Simulation summary

gas-phase dissociation i-Si4H10⁻ → SiH(SiH3)2 + SiH3⁻ by ωB97M-V//ωB97X-D3(BJ) (remark: not checked against measurements) -> fragmentation energy at 0 K 1.78 eV